Simulation summary

AuHg4 (space group I4/m) / DFT (r2SCAN) (remark: doubtful) / unit-cell parameter a: 6.549 Å
Mn3Fe2Ni (space group I4/mmm) / DFT (r2SCAN) / mean density of states in a window of roughly ±0.4 eV centred on E_F: 0.642 states/eV per atom / DOS spin polarization near E_F: 89.52 % / largest local spin magnetic moment μ_spin: 3.423 μ_B
orthorhombic MnGaNO (space group Pca21, #29) / PBE0 (remark: not the ground state) / E_onset (α = 10 μm⁻¹): 4.924 eV / reflectance at 589 nm: 12.96 % / extinction coefficient k at 589 nm: 0.000 / optical constant n at 193 nm: 2.465 / extinction coefficient k at 193 nm: 0.418
orthorhombic PbSnS2 (space group Amm2, #38), +1% biaxial strain in the (001) plane / DFT-LDA / energy relative to the unstrained structure: 2.008 meV per atom / ⟨σ_∥⟩ (tension positive): 1.408 GPa
tetragonal Si3Ge2Sn (space group I-4m2, #119) / hybrid DFT (HSE06) / calculated E_gap: 0.75 eV
monoclinic PbCd2Te3 (space group C2/c, #15) / DFT (PBEsol) / mean density of states in a window of roughly ±0.4 eV centred on E_F: 0.195 states/eV per atom
hexagonal AgAl (space group P6/mmm, #191), on the lattice of AgIn / DFT (PBEsol) (remark: doubtful) / mean density of states in a window of roughly ±0.2 eV centred on E_F: 0.386 states/eV per atom
monoclinic In3Al2Sb3As2 (space group Cm, #8) / hybrid DFT (HSE06) / calculated E_gap: 0.74 eV
tetragonal Fe6CoMn2Ni3 (space group P4mm, #99) / DFT (PBEsol) (remark: doubtful) / density: 8.882 g/cm3 / mean distance to the closest neighbouring atom: 2.450 Å / unit-cell parameter a: 2.454 Å / lattice parameter c: 21.11 Å / average distance from the Mn site to its 12 nearest neighbors: 2.453 Å
tetragonal Ca2ScAg4Ge3 (space group P-4m2, #115), on the lattice of Ca2ScPd4Ge3 / AM05 / mean density of states in a window of roughly ±0.2 eV centred on E_F: 0.408 states/eV per atom
hexagonal ZrGe (space group P63/mmc, #194) / DFT (r2SCAN) / mean density of states in a window of roughly ±0.2 eV centred on E_F: 0.333 states/eV per atom / mean magnitude of the group velocity on the Fermi surface: 4.935 10⁵ m/s
C18H4F4N4O4 (space group P-1) / r2SCAN+D3(BJ) / formation energy from the elements: -0.33 eV/atom
ZnAl4As4Te (space group R3m) / DFT (PBEsol) / c13: 36.20 GPa / c33: 129.7 GPa / c44: 31.01 GPa / ν (Hill average): 0.275 / speed of sound (longitudinal, polycrystalline): 5.233 km s⁻¹ / isotropic aggregate V_S: 2.916 km s⁻¹
tetragonal FeIrNi6 (space group P4/mmm, #123) / DFT (PBEsol) (remark: without LO-TO splitting) / maximum zone-center phonon frequency (no LO-TO splitting): 271 cm-1
Cu2SnGeS6 (space group R3) / DFT-LDA / mean density of states in a window of roughly ±0.2 eV centred on E_F: 0.655 states/eV per atom
hexagonal Ti2Sb (space group P63/mmc, #194) / DFT-LDA / mean density of states in a window of roughly ±0.2 eV centred on E_F: 1.307 states/eV per atom